[DFT-r2SCAN] ordered Hf0.5Zr0.5O2 (P21), Zn on the Zr site (ZnZr), ordered phase of the alloy (remark: this charge state isn't settled): Zn–O nearest-neighbour bond length for charge +1 = 1.99 Å, Zn off-site displacement, q = +1 = 0.21 Å